Calculated properties

formula & symmetry & functional & result & observed \\
\hline
barium oxide (BaO) & No. 194 & r2SCAN & formation energy from the elements -2.7 eV/atom & BaO (cubic, Fm-3m): formation enthalpy -548.1 kJ/mol (298 K) \\
Na2SO4 & Cmcm & r2SCAN & crystallographic density D_x 2.74 g/cm3; formation energy with respect to competing phases -141 meV per atom; cohesive energy per atom 4.32 eV/atom & density 2.697 g/cm³ (III, 298 K); Na2SO4 (Fddd): cohesive energy 2877.2 kJ/mol (enthalpy of atomisation at 298 K) \\
CaZnPF & P4/nmm & HSE06 & calculated smallest direct band-gap energy E_g,dir 2.10 eV; crystallographic density D_x 3.88 g/cm3; formation energy with respect to competing phases 49 meV per atom & - \\
sodium stannite (Na2SnO2) & No. 60 & HSE06 & calculated smallest direct band-gap energy E_g,dir 3.06 eV & - \\